RuAsSe in Pc (carriers: holes, per-atom: 0.1) was studied in DFT (PBEsol), where its superconducting critical temperature T_c at a hole concentration of 0.1 per atom equals 7.2 K, its critical temperature for superconductivity in anisotropic theory under p-type doping of 0.1 holes per atom equals 7.8 K, its electron-phonon coupling constant λ at a doping of 0.1 holes per atom equals 0.71 and its ω_log at 0.1 holes/atom equals 18.0 meV.